Computed values

compound, symmetry, method, remark, net spin moment [Bohr magnetons per atom]
ZrAg2, #191, r2SCAN, -, 0.00
ordered Ba0.5Sr1.5SiO4, #4, r2SCAN, -, 0.00
SrAgHfTaO6, #4, r2SCAN, -, 0.00
Zr3C2Cl2, P63mc, r2SCAN, -, 0.00
Mo2SiSe2S4, #156, optB86b-vdW, -, 0.00
LaInS2, #166, r2SCAN+rVV10, -, 0.00
SnBiPSe, #160, r2SCAN, -, 0.00
Na3BiSb2Se6, P-1, r2SCAN, -, 0.00
TiW3, #71, r2SCAN, -, 0.00
V6CoGa, #210, r2SCAN, the magnetic order is undecided, 0.00
Mg7Ge2Bi2, P-4m2, HSE06, -, 0.00
B1 YS, -, r2SCAN, -, 0.00
In2Ga2SiTe4, C2, r2SCAN+rVV10, -, 0.00
AlAs, #55, r2SCAN+rVV10, -, 0.00
SmMg3Bi, #129, r2SCAN, 4f moments left out, 0.00
Ta2Si4O13, #150, r2SCAN, -, 0.00